Calculated properties

Formula; Space group; Case; Method; Remark; Result
W(NtBu)2(NMe2)2 adsorbed on amorphous SiO2 with 4.1 OH per nm²; -; coverage 0.34 per nm², intact; ωB97M-V//r2SCAN+rVV10; "the same calculation in r2SCAN+rVV10 missed its lab check; one small patch, and a learned potential made the glass; the surface is metastable, as it has a lower form"; adsorption energy (negative if bound) -1.27 eV
NiAl; Pm-3m; in shear on (112) along [-1-11], other stresses relaxed; DFT-r2SCAN; -; "true shear stress τ at γ = 21% 6.28 GPa; true shear stress τ at γ = 24.5% 6.91 GPa; true shear stress τ at γ = 28% 7.29 GPa; true shear stress τ at γ = 31.5% 7.91 GPa; true shear stress τ at γ = 35% 8.11 GPa; true shear stress τ at γ = 38.5% 8.38 GPa"
the reaction W((CH3)3CN)2(N(CH3)2)* → W((CH3)3CN)2* + N(CH3)2* on Si-terminated tetragonal WSi2(112); -; -; harmonic transition-state theory on rev-vdW-DF2; "this method missed its lab check on barriers; the barrier may be too low, as DFT didn't follow the whole path"; "log₁₀ of the forward rate constant kf (s⁻¹) at 200 °C 10.7; log₁₀ of the forward rate constant kf (s⁻¹) at 300 °C 11.2; log₁₀ of the forward rate constant kf (s⁻¹) at 400 °C 11.6; log10 kb (s⁻¹ per site, unit coverages) at 300 °C 3.9"
an N vacancy near the interface of Si3N4 on the polar faces of GaN; -; 1.8 Å into the amorphous Si3N4 from interface 2, the N face, (000-1), of GaN against Si3N4, total charge +2, reaction: H in the N vacancy → the vacancy + H on a nearby anion; HSE06 + transition-state theory with a kT/h prefactor; "one path at one site in one model; not checked against measurements"; "common logarithm of the forward rate coefficient in s⁻¹, with zero-point correction, at 125 °C -25.5; common logarithm of the forward rate coefficient in s⁻¹, with zero-point correction, at 400 °C -9.6; log10(k_reverse [s⁻¹]) at 125 °C, incl. ZPE -2.1; log10(k_reverse [s⁻¹]) at 400 °C, incl. ZPE 4.3"
the reaction TiBr4* → TiBr3* + Br* on Si-terminated C54-TiSi2(111) precovered with 8.8 Br per nm²; -; 1.36 nm² cell; optB88-vdW//rev-vdW-DF2; "the same calculation in rev-vdW-DF2 missed its lab check on clean surfaces' barriers; the layer has a lower arrangement that the search missed; the barrier may be too high, as the path starts above the reactants' lowest state; the surface itself rearranges; the layer rearranges into a higher form than its reference, and a lower one may exist; the search may have missed a lower arrangement of the layer; may include a further rebuilding of the surface; the layer is metastable; DFT didn't follow the whole path"; apparent activation barrier, referenced to the gas-phase reactant 2.16 eV
a-InGaO (In:Ga = 2:1); -; "In atom (bonded to 5 O; 3.85 Å from the defect) at interstitial H (charge +1; as a hydroxyl; nearest metals In at 2.4 Å, In at 2.6 Å, In at 2.7 Å, In at 2.7 Å and Ga at 2.9 Å)"; DFT-r2SCAN; "such values missed their lab check, which had only other elements; a learned potential made the glass"; "quadrupole coupling constant C_Q of ¹¹⁵In -274 MHz; quadrupolar asymmetry parameter ηQ 0.75"
Si4O5N2 glass; -; reaction Si-O + NH3 → Si-NH2 + H-O of one molecule with one Si-O bond, lowest found in a search over such bonds; PBE0-D3(BJ) on r2SCAN+rVV10 geometries; "the same calculation in r2SCAN+rVV10 missed its lab check on reaction energies; a learned potential made the glass"; ΔEr with respect to the isolated gas molecule and the empty glass host (exothermic if < 0) -0.76 eV
hydrogenated amorphous silicon nitride (SiN:H) with 20% H (modelled as Si44N62H26); -; one Ar atom, at one cell's bottleneck, in a ring of 9 Si and 9 N atoms, centred 1.69 Å from the nearest atom of the undisturbed glass, closest contact Ar to H 2.23 Å; rev-vdW-DF2 on r2SCAN+rVV10 geometries; "not checked against measurements; the glass is a bond-switching model"; "ETS − E_gas for permeation (TS: highest point of the easiest path through the glass, gas: free-gas reference state) 1.77 eV; migration barrier from the lowest-energy site to the highest saddle point on the most favorable path through the glass 2.07 eV"
MoF6; Pnma; -; rev-vdW-DF2; has imaginary modes; energy above this structure for a polymorph in space group Im-3m 0.026 eV atom⁻¹
Ge_In + H near the a-Al2O3/bixbyite-In2O3(001) interface; -; 3.7 Å into the bixbyite In2O3 from interface 1; DFT-HSE06; one site in one model; total spin moment in charge state +2 0.00 Bohr magnetons
AlN(0001) with a mixed termination of 75% Al–NH2 and 25% Al–NH3, after F replaces 3.0 × 10¹⁴ NH2 per cm²; -; 1.00 nm² cell; HSE06//r2SCAN+rVV10; the polar slab has an unscreened field; shift of the vacuum level from the unmodified surface, relative to the potential deep in the slab 0.53 eV
gas-phase reaction BMe2(OEt) → BMe2(OH) + C2H4; -; -; ωB97M(2)//PBE0-D3(BJ); not checked against measurements; enthalpy of activation, ΔH‡, at T = 298 K for one step 269.8 kJ/mol
tungsten at the Σ7 (321)[-111] symmetric tilt grain boundary in body-centered cubic molybdenum; -; one solute atom per 0.93 nm²; DFT-r2SCAN; not checked against measurements; solute segregation energy at the fracture surface, lowest-energy site of both surfaces, relative to a substitutional site in bulk Mo (negative means attraction to the surface) 0.01 eV
a-HfO2/a-SiO2 between TiN(001) electrodes with 1.7 extra O atoms per nm²; -; "Si atom (bonded to 4 O at 1.61 to 1.63 Å; 3.5 Å into the amorphous SiO2 from the electrode's outer plane) in a stack"; PBEsol ΔSCF on r2SCAN geometries; "atoms' shifts narrowly missed their lab check; one small model of the interface; the shift's zero is unsure by a few tenths of an eV; the frozen core made Si's shifts 12% too large in test molecules"; "core-level shift (CLS) of Si 2p from its mean binding energy in amorphous SiO2 between 3 and 5.5 Å from the metal -0.48 eV; Si 2p ΔBE (initial state only, vs. the a-SiO2 average taken 3–5.5 Å from the metal) -0.37 eV; ΔBE(Si 2p) from final-state screening (vs. a-SiO2 average at 3–5.5 Å from the metal) -0.11 eV"
wurtzite GaN with In on 16.7% of the cation sites; -; (0001) film at -1% biaxial strain, one quasi-random Ga40In8N48 cell, single domain; DFT-r2SCAN; not checked against measurements; "piezoelectric tensor component e33 0.71 C/m2; piezoelectric tensor component e31 -0.55 C/m2; piezoelectric tensor component e15 -0.36 C/m2; effective piezoelectric stress coefficient e31,f of a clamped film -0.74 C/m2"
theta-CuAl2; -; Sn dopant on an Al site (Sn_Al); RPBE; not checked against measurements; "trace of the relaxation volume tensor 9.4 Å³; biaxial strain coefficient of the formation energy, (001) plane, tensile strain positive -56 meV/%; strain coefficient of the formation energy for uniaxial stress along [100], tension positive -18 meV/%"
zinc-blende GaAs; F-43m; N on As's site next to a vacancy of As, charge -1, atom: N with 4 Ga at 2.04 to 2.11 Å, part of the defect; DFT-r2SCAN; -; ground-state partial charge on nitrogen from Bader analysis -1.35 e
H-passivated Si(111); -; "reaction SnCl4(g) + H* → SnCl3* + HCl(g) (exchange with a surface group; the two bonds swap partners) at a surface Si atom, 1.15 nm² cell"; r2SCAN+rVV10; -; ΔZPE of adsorption prior to reaction 0.00 eV
a-GaZnO (Ga:Zn = 5:1); -; "O atom (bonded to 2 Ga and 1 Zn; 3.41 Å from the defect) at an O vacancy (charge 0; the missing O was bonded to 2 Ga and 2 Zn; nearest metals Zn at 1.6 Å, Ga at 1.6 Å, Zn at 2.2 Å, Ga at 2.3 Å and Ga at 3.2 Å)"; DFT-r2SCAN; "not checked against measurements; a learned potential made the glass; with the core hole its sign may differ"; "O 1s binding energy shift without final-state effects, relative to the O average in the defect-free film -0.70 eV; initial-state O 1s core-level shift (CLS) from the same atom's binding energy in the pristine structure 0.19 eV"
A15 Nb3Si; -; r2SCAN structure; PBEsol + Boltzmann transport with a constant mean free path; "the same calculation in r2SCAN missed its lab check; the lattice has imaginary phonons at 295 K in one or more functionals"; "apparent carrier concentration from the magnitude of the mean Hall coefficient at 295 K 3.71 ×10²² cm⁻³; μH/λ at 295 K (mean free path λ in nm) 1.83 cm² V⁻¹ s⁻¹"
amorphous In-Ga-Zn oxide (In:Ga:Zn = 4:2:3); -; "Ga atom (bonded to 4 O; 3.98 Å from the defect) at an O vacancy holding one H (charge -1; as H on metal; the missing O was bonded to 1 In, 1 Ga and 2 Zn; nearest metals Zn at 1.6 Å, In at 2.0 Å, In at 2.2 Å, Zn at 2.3 Å and Ga at 3.0 Å)"; DFT-r2SCAN; "such values missed their lab check; a learned potential made the glass; it may ionize in a larger cell; metals trap two of the electrons, and in HSE06 such forms are almost never as stable as charge +1"; "nuclear quadrupole coupling constant C_Q of ⁷¹Ga -14.0 MHz; quadrupolar asymmetry parameter ηQ 0.89"
Si3N4 on Si(111); -; mean line of the regular Si atoms inside the Si in a stack; HSE06 ΔSCF; one small model of the interface; Si 2p XPS peak position in binding energy (Si VBM at zero, calibrated to one measured peak) 99.15 eV
gaseous IrCl3Br⁻; -; triplet, anion of: bromotrichloroiridium; B2GP-PLYP-D3(BJ)//ωB97X-D3(BJ); the singlet is spin-contaminated, so the true gap is probably about twice this; ΔE_elec(singlet − triplet) 0.29 eV
InN; -; Hf dopant on an In site (Hf_In), with chemical potentials relative to the elements of -4.1 eV for Hf and 0 eV for In; r2SCAN with HSE06 band edges + a hydrogenic model with r2SCAN's band mass; "an unsure finite-size correction; not checked against measurements"; E_form at the VBM (q = 0) -0.64 eV
Ba-doped monoclinic ZrO2 (P21/c) with Ba on 3.12% of cation sites and charge-compensating vacancies on 1.56% of O sites; -; clamped to the polar phase's (001) plane at +3% biaxial strain, in its own lowest orientation, one quasi-random Zr31BaO63 cell; r2SCAN+rVV10; not checked against measurements; "one third of the trace of the static dielectric tensor at fixed strain 20.5; out-of-plane static dielectric constant at constant strain, long and twofold axes lying in the film plane 22.2; one third of the trace of the optical dielectric tensor 4.83; smallest principal value of εr^S (static) 17.5; middle principal static relative permittivity at fixed strain 21.7; greatest principal value of the static relative permittivity tensor at zero strain change 22.4"
dissociative attachment of a free electron to FeF2 (gas phase, products FeF⁻ and F); -; -; r2SCAN-D4//ωB97X-D3(BJ); not checked against measurements; thermochemical reaction threshold ΔE(0 K) 4.35 eV
gaseous CrF5; -; name: chromium pentafluoride; binary-encounter-Bethe (BEB) theory on Hartree-Fock orbitals with an ωB97M-V threshold; "not checked against measurements; Hartree-Fock's electronic state may differ from DFT's"; "electron-impact ionization rate constant (Maxwellian EEDF, Te = 2 eV) 1.2e-17 m³/s; electron-impact ionization rate constant (Maxwellian EEDF, Te = 3 eV) 2.1e-16 m³/s; electron-impact ionization rate constant (Maxwellian EEDF, Te = 5 eV) 2.7e-15 m³/s; electron-impact ionization rate constant (Maxwellian EEDF, Te = 10 eV) 2.5e-14 m³/s"
gaseous CaMe⁻; -; singlet, anion of: methylcalcium; ωB97X-D3(BJ); -; "zero-point energy 0.863 eV; harmonic wavenumber of the lowest-frequency vibration 283 cm-1; highest harmonic vibrational frequency 3014 cm-1"
AlCl2F adsorbed on Al/Rh-terminated RhAl(110); -; -; optB88-vdW//rev-vdW-DF2; "the same calculation in rev-vdW-DF2 missed its lab check on binding energies; some starts fell apart, so it may be short-lived"; "adsorption free energy in the harmonic approximation at 200 °C and 10 Pa -0.76 eV; adsorption free energy in the harmonic approximation at 300 °C and 10 Pa -0.49 eV; adsorption free energy in the harmonic approximation at 400 °C and 10 Pa -0.24 eV"
Al2O3; R-3c; corundum-type structure, in biaxial tension in (10-10), equal strains in the plane, free along its normal; DFT-r2SCAN; -; initial biaxial modulus 544 GPa
an interstitial H2 molecule in amorphous In-Ga-Zn oxide (In:Ga:Zn = 5:1:6); -; mean over sites beside voids; DFT-HSE06; "a learned potential made the glass; not checked against measurements"; "minimum ΔE‡ for H2 → M–H + OH in one hop (charge state 0) 0.43 eV; smallest site-to-site hopping barrier of H2 (one hop, charge 0) 1.06 eV"
F_ads on free-standing monolayer puckered SnS; -; -; DFT-HSE06; such sites, shapes and spins missed their lab check; "Δz of F above the outermost atomic plane (q = 0) 1.84 Å; QB(F) at q = 0 -0.75 e; N_↑ − N_↓ (q = -1) 0.0 Bohr magnetons; shortest F–Sn bond length, charge state -1 2.00 Å; Δz of F above the outermost atomic plane (q = -1) 2.18 Å; QB(F) at q = -1 -0.80 e"